DFT results

According to r2SCAN-D4/SMD//B3LYP-D4 with no outer waters, the aqueous conversion of [Zr(C3H4O3)(OH)2(H2O)3] (distorted pentagonal bipyramidal, singlet, ligand bound by 1 alcohol O and 1 carboxyl O) to [Zr(C3H5O3)(OH)3(H2O)] (octahedral, singlet, ligand bound by 1 alcohol OH and 1 carboxyl O, protonated at coordinated alcohol O) (balanced by liquid water; ligand, in any protonation state: L-lactate) (remark: not checked against measurements) has a standard Gibbs energy change at 25 °C of -10.4 kJ/mol.
According to rev-vdW-DF2, NH2NH adsorbed on Ru(0001) already carrying 9.8 F adatoms per square nanometre (1.02 nm² surface supercell) has a shortest N-Ru distance (adsorbate N, surface Ru) of 2.07 angstrom, a r(N–H) within the adsorbate of 1.04 angstrom and a N–N bond length in the adsorbate of 1.43 angstrom.
According to r2SCAN+rVV10, an antipolar o-Hf0.5Zr0.5O2 (100) film (Pbca, freestanding, 6 cation layers thick) (Miller indices referred to a 10.0 × 5.2 × 5.1 Å cell, alternating Hf and Zr planes, 1 O replaced by NH per 27 Å² cell on each surface) (remark: not checked against measurements) has a specific surface energy (mean of both faces, relative to the crystal and free NH3 and H2O at 0 K) of 2.95 J m⁻², an E − E_ref (ref.: bulk monoclinic P21/c with isolated NH3 and H2O at 0 K) of 835.4 meV per cation, an E(parent bulk) − E(monoclinic P21/c bulk) of 21.6 meV per cation and an E_sub per O replaced by NH (referenced to the clean slab, NH3 consumed, H2O formed, negative if favored) of 1.184 eV.
At the HSE level, tantalum in an interstitial position (Ta(i)) in ceria (CeO2) [Fm-3m, #225] (remark: this charge state isn't settled) shows a d_min(Ta–O), q = +5 of 1.90 angstrom, a d_min(Ta–O), q = +3 of 2.18 angstrom and a d_min(Ta–O), q = +1 of 2.22 angstrom.
At the HSE level, Pd_W point defect in suspended monolayer 2H-WSe2 (remark: a hybrid suits the metal reservoir poorly; a lower bound, as the guest's own compounds aren't counted; not checked against measurements) shows an E_form of the neutral defect, W-rich, Pd reference: fcc bulk of 3.74 eV and an E_form of the neutral defect, Se-rich, Pd reference: fcc bulk of 1.79 eV.
According to r2SCAN+rVV10, one W atom on free-standing monolayer 1H-MoTe2 with two Te vacancies, one in each face and as close as they can be (at the transition state for passing through) (remark: the top is a crossing of two electronic states) has an E_def(sheet) of 2.59 eV.
At the r2SCAN+rVV10 level, W_ad on free-standing ML 2H-MoSe2 (remark: the same atoms are lower as another defect; not checked against measurements) shows a neutral defect formation energy referenced to bcc W of 5.90 eV.
According to PBE0-D3(BJ)//ωB97X-D3(BJ), the gas-phase dissociation BMe(OH)2 → B(OH)2 + CH3 (remark: not checked against measurements) has a bond dissociation energy D_0 of 4.37 eV.
According to r2SCAN with semicore states, a Ga atom (bonded to 4 O at 1.80 to 1.91 Å) in amorphous indium gallium oxide with an atomic In:Ga ratio of 3:1 (melt-quench model no. 2, without defects) (remark: such values missed their lab check; a learned potential made the glass) has a ⁷¹Ga quadrupole coupling constant (C_Q) of 14.7 MHz.
According to r2SCAN+rVV10, MoCl5 adsorbed on a full inhibitor layer of butanal (bound by butanal → C4H7O* + ½ H2; 5.9 per nm²) on bare Mo(110) (1.54 nm² cell) (remark: it binds more strongly between the inhibitors; the adsorbed precursor is ionized, so this holds only at about one per cell) has a nearest-neighbour distance from the molecule's Cl to inhibitor H of 2.64 angstrom, a vertical distance of the precursor's Mo above the undisturbed layer's highest heavy atom of 1.8 angstrom and a net Bader charge of the adsorbed molecule of -0.75 e.
According to rev-vdW-DF2, gaseous Hf2I8, the dimer of HfI4 (from the crystal with space group C2/c, 4 formula units per primitive cell) has a total dipole moment μ_tot of 0.20 D and a lowest harmonic frequency ω_min of 3 1/cm.
According to HSE06 on r2SCAN+rVV10 geometries, a proton bound to O at the 180° domain wall on (11-20) in R3c LiNbO3 (Y wall, q = +1, defect at rhombohedral fractional coordinates (0.625, 0.875, 0.25) of the non-polar parent, wall area per defect 82 Å²) (remark: not checked against measurements; uncorrected for its images' field, which can attract the wall) has an E_b (wall step through the defect, easier direction) of 0.221 eV, an E_b (wall step through the defect, harder direction) of 0.254 eV, an overall DW propagation barrier across the defect site (easier direction) of 0.447 eV and an overall energy barrier for the domain wall to pass the defect, harder direction of 0.467 eV.
At the HSE06 on r2SCAN geometries level, a Ga atom (bonded to 4 O; to 5 O without the defect; 2.17 Å from the defect) at an O vacancy holding one H (charge +1; as H on metal; the missing O was bonded to 1 In and 2 Ga; nearest metals Ga at 1.8 Å, In at 1.9 Å, Ga at 2.2 Å, Ga at 3.6 Å and Ga at 3.7 Å) in amorphous In-Ga-Zn-O (In:Ga:Zn = 1:2:1) (remark: such values missed their lab check; a learned potential made the glass; includes a lasting rearrangement of the glass) shows a ⁷¹Ga quadrupole coupling constant (C_Q) of -15.1 MHz.
At the PBE0-D3(BJ) level, the gas-phase reaction Pb(OMe)4 → Pb(OMe)3 + OMe shows a d(Pb-O) to the leaving ligand in the reactant of 2.058 angstrom, a total Wiberg-Mayer bond index to the leaving ligand of 0.70, a relaxed force constant of the breaking bond of 253 N/m, a net charge on the dissociating ligand in the undissociated reactant from Bader analysis of -0.51 e and an electronic dissociation energy to frozen fragments of 193 kJ/mol.
At the HSE level, the H interstitial at Si3N4/polar GaN interfaces (0.0 Å into the amorphous Si3N4 from interface 2, the N face, (000-1), of GaN against Si3N4, bonded to 1 N at charge +1, bonded to 1 N at charge -1) (remark: one site in one model; the defect moves or rebonds away from this site) shows a net spin polarization N↑ − N↓ in charge state +1 of 0.00 Bohr magnetons, a distance from the H atom to its nearest bonded neighbor, N, in the +1 charge state of 1.021 angstrom and a Q(H) from IAO analysis, charge state +1 of 0.29 e.
At the B3LYP-D4/C-PCM with no outer waters level, aqueous-phase [V(OH)3(H2O)3] (oct., spin mult. 3) shows a r(O–H) for the most positive H of 0.971 angstrom, a zero-point vibrational energy of 293.8 kJ/mol and a CN(V) of 6.
According to ωB97M-V//ωB97X-D3(BJ), the reactant-side complex (MoOCl4 + Si(CH3)(OSiH3)3 → MoO(CH3)Cl3 + SiCl(OSiH3)3, gas phase) (singlet; second reactant: a molecular model of a methyl; surface modeled: a low-k organosilicate) (remark: not checked against measurements) has a ΔH(298 K) relative to separated reactants of -40.9 kJ/mol.
According to transition-state theory on r2SCAN+rVV10, the reaction [C2H3O2]* + AlMe2(OiPr) → Me* + [C2H3O2]AlMe(OiPr)* (AlMe2(OiPr) = isopropoxodimethylaluminium) at a full inhibitor layer of acetic acid (bound by AcOH + OH* → C2H3O2* + H2O; 5.4 per nm²) on OH-terminated amorphous Al2O3 (7.2 OH nm⁻²) (1.11 nm² surface unit cell, gas-phase pressure of 10 Pa) (remark: not checked against measurements; one patch of a glass that a learned potential made; the reference layer relaxed to a lower form; the slab has a lower form; with estimated vibrations) has a log10(A / s⁻¹) for the reaction from the adsorbed state at 250 °C of 13.1 and a log10 of the surface reaction rate constant relative to the adsorbed state, k in s⁻¹, T = 250 °C of -8.6.
At the a collision-limit estimate on ωB97M-V//PBE0-D3(BJ) level, the gas-phase reaction BiCl2(NCO) → BiCl2 + NCO (remark: not checked against measurements) shows a log₁₀ of the upper-bound high-pressure-limit rate coefficient in s⁻¹ at 200 °C of -12.7, a log₁₀ of the upper-bound high-pressure-limit rate coefficient in s⁻¹ at 300 °C of -7.3 and a log₁₀ of the upper-bound high-pressure-limit rate coefficient in s⁻¹ at 400 °C of -3.5.
According to rev-vdW-DF2, an adlayer of CH on Al-terminated γ-TiAl(110) (1.37 nm² surface supercell) (remark: not checked against measurements) has an adlayer formation energy per adsorbate at 0.7/nm², with gaseous CH4 and H2 as reference states of 0.69 eV, an adlayer formation energy per adsorbate at 2.2/nm², with gaseous CH4 and H2 as reference states of 0.67 eV, an adlayer formation energy per adsorbate at 4.4/nm², with gaseous CH4 and H2 as reference states of 0.82 eV and an adlayer formation energy per adsorbate at 6.6/nm², with gaseous CH4 and H2 as reference states of 1.04 eV.
According to LAK on r2SCAN geometries, a Zn atom (bonded to 4 O and 1 H; to 4 O without the defect; 1.95 Å from the defect) at an O vacancy holding one H (charge -1; as H on metal; the missing O was bonded to 2 Ga and 1 Zn; nearest metals Ga at 1.6 Å, Zn at 2.0 Å, In at 3.0 Å, Zn at 3.2 Å and Zn at 3.4 Å) in amorphous In-Ga-Zn-O (In:Ga:Zn = 1:1:2) (remark: such values missed their lab check; a learned potential made the glass; it may ionize in a larger cell; metals trap two of the electrons, and in HSE06 such forms are almost never as stable as charge +1; includes a lasting rearrangement of the glass) has a ⁶⁷Zn quadrupolar coupling constant C_Q of -20.4 MHz.
According to ωB97M-V/SMD//B3LYP-D4, the first transition structure in the reaction where the NH2O⁻ anion cleaves the Si–N bond of Si(OH)3–NHSiH3 (a molecular model of silicon nitride) in water (3 further explicit waters, etchant at 1 mol/L, associative path; at this point: Si-O forms) has a WBI(Si–N_leaving) of 0.74, a partial charge on the central Si from IAO population analysis of 1.83 e, an IAO atomic charge on the departing N atom of -1.20 e and a WBI of the forming Si–O bond of 0.21.
According to RPBE, the fcc-Cu(111)/hcp-Ru(0001) heterointerface (listed from the bottom up, coherent, strained by up to 3.5%, close-packed rows parallel) (remark: the same calculation in r2SCAN missed its lab check; an idealized interface) has a W_ad of the Cu/Ru interface with Cu below of 2.91 J m⁻².
At the PBE0-D3(BJ)/SMD//B3LYP-D4 level, aqueous-phase HCl attack cleaving the Nb–N linkage of the NbO(OH)2-NHNbO(OH)2 cluster representing an oxidized niobium nitride surface (3 additional explicit water molecules, 1 M preassociated etchant, incoming ligand binds to the metal first) (remark: this method missed its lab check; the change with temperature is unreliable; rough, as its top isn't a saddle; the metal has fewer neighbors than in many solids, so may react far more easily than its film; the metal may hold too few waters; ωB97M-V's barriers on metals are below measured ones; forms with a further bridge, which can be much lower, were left out) shows a log10 of the reaction rate per bond in 1/s from the Eyring equation at 80 °C with the preassociated etchant complex at 1 M of 9.2.